- WMo2Te6 (No. 156): r2SCAN meta-GGA powder SHG coefficient 5.04 pm/V, largest second-harmonic generation d coefficient for all-parallel polarisations 7.14 pm/V, Miller coefficient 0.002 pm/V
- Ca2CdTeO6 (No. 14): r2SCAN meta-GGA u_rms(Ca) along a at 298 K 0.087 Å, b-axis RMS displacement of Ca at 298 K 0.080 Å, rms displacement of Ca along c at 298 K 0.095 Å, u_rms(Cd) along a at 298 K 0.081 Å, b-axis RMS displacement of Cd at 298 K 0.074 Å, rms displacement of Cd along c at 298 K 0.077 Å